V_N near the interfaces of Si3N4 on polar-terminated Al0.25Ga0.75N (1.4 Å inside the a-Si3N4 layer, measured from interface 2 with the N-face (000-1) of Al0.25Ga0.75N, site bonded to 3 Si atoms) was studied in r²SCAN (remark: one site in one model; a metastable level in HSE06; the same calculation in HSE06 missed its lab check), where its transition level above valence band of Al0.25Ga0.75N (+1/0) equals 2.84 eV.